1. Bi2PbPo2S2 (R-3m, no. 166): r²SCAN+rVV10 volume per atom 31.0 Å³ per atom
2. ZrCrTe4 (P2/m, no. 10): rev-vdW-DF2 (remark: the magnetic order is undecided) maximum magnetic moment on an individual atom 2.73 μ_B, saturation magnetisation μ_0M_s 0.18 T, Fermi-level spin polarization magnitude 52 %, energy advantage of parallel spin alignment over the best alternative arrangement 5 meV per magnetic atom
3. Mg4Bi2O9 (P-3c1, no. 165), Ag_Mg center: the study of a defect (r²SCAN, against HSE06's band edges) ΔH_f of the defect at E_F = E_VBM + E_g/2 in its most favorable growth limit 0.51 eV
4. PtS2 (P-3m1, no. 164), Co_i center: the study of a defect (r²SCAN+rVV10, against HSE06's band edges) ΔH_f of the defect at E_F = E_VBM + E_g/2 in its most favorable growth limit 1.57 eV, formation energy of the interstitial with the Fermi level at midgap, referenced to the pure element 0.65 eV